Compound, Symmetry, Case, Theory, Result
alpha-AgGaO2, R-3m, +4.5% shear strain between [11-20] and [0001], DFT (r2SCAN), lowest optical phonon at the zone centre (negative if imaginary) 79.13 cm⁻¹
SrPbZnO2ICl, Cm, -, MACE-MPA-0 (machine-learned potential), lowest optical phonon at the zone centre (negative if imaginary) 39.70 cm⁻¹
Li2MgCdSb2, P-4m2, -, PET-MAD-S 1.6+D3(BJ) (machine-learned potential), lowest optical phonon at the zone centre (negative if imaginary) 66.24 cm⁻¹; mean lattice thermal conductivity at 300 K 4.366 W/(m K); lattice thermal conductivity across the c axis at 300 K 4.777 W/(m K); lattice thermal conductivity along the c axis at 300 K 3.544 W/(m K); mean lattice thermal conductivity at 300 K with a single isotope of each element 4.454 W/(m K)
ordered Cs0.5Rb0.5Te, No. 26, "(001) biaxial strain, ε∥ = +2%, ε⊥ = 0", DFT (PBEsol), lowest optical phonon at the zone centre (negative if imaginary) 21.55 cm⁻¹